First-principles data

With r²SCAN+rVV10, we obtain for a free-standing HfO2 slab (parent phase: monoclinic P21/c, orientation: (110), cation layers: 10) (uncovered surfaces) (remark: not checked against measurements) a surface stress along the cell's 5.25 Å edge (positive if tensile) of -2.34 N/m, a surface stress perpendicular to the cell's 5.25 Å edge (positive if tensile) of 1.64 N/m and a magnitude of the shear surface stress along the cell's 5.25 Å edge of 0.23 N/m.

Calculations on a slab model of the orthorhombic Pca21 Hf0.5Zr0.5O2 (011) surface (free-standing, 8 cation layers) (polar along c, Hf and Zr ordered in alternate layers, positive face carrying 1 extra NH2⁻ and negative face 1 extra H⁺ per 37 Å²) with r²SCAN+rVV10 (remark: not checked against measurements) yield a surface stress along the cell's 5.25 Å edge (positive if tensile) of -0.14 N/m, a surface stress perpendicular to the cell's 5.25 Å edge (positive if tensile) of 3.77 N/m and a magnitude of the shear surface stress along the cell's 5.25 Å edge of 0.03 N/m.